| formula | case | functional | remark | log10(r_net / s⁻¹) per site at 150 °C, competing reactions neglected | log10(r_net / s⁻¹) per site at 250 °C, competing reactions neglected | log10(r_net / s⁻¹) per site at 350 °C, competing reactions neglected | log10(r_net / s⁻¹) per site at 450 °C, competing reactions neglected |
|---|---|---|---|---|---|---|---|
| α-cristobalite SiO2(101) (Si-H coverage 4.9 nm⁻²) | reaction HfCl4 → HfCl3* + Cl* (opening one of the surface's Si-O bonds), 1.63 nm² cell, gas at 10 Pa | transition-state theory on r²SCAN+rVV10 | this method missed its lab check on sticking probabilities; the product can fall back, so it assumes a further step that takes 1 s; with estimated vibrations | -22.0 | -20.4 | -19.3 | -18.5 |
| amorphous Si3N4 with 4.3 NH2 and 4.3 NH per nm², carrying the product of Ru(chd)(CO)3 → Ru(chd)(CO)2* + CO | reaction Ru(chd)(CO)2* + H2 → Ru(chd)(CO)(H2)* + CO (with the co-reactant's H-H bond parted), 1.16 nm² cell, gas at 10 Pa | transition-state theory on optB88-vdW//r²SCAN+rVV10 | not checked against measurements; a lower path may exist; its edge-sharing tetrahedra may be unusually reactive; one patch of a glass that a learned potential made; the slab has a lower form; with estimated vibrations | -14.9 | -11.3 | -8.9 | -7.1 |